First-principles data

Sc2Zr2N3 (space group C2/m), (31-1) surface by r2SCAN → work function 2.9 eV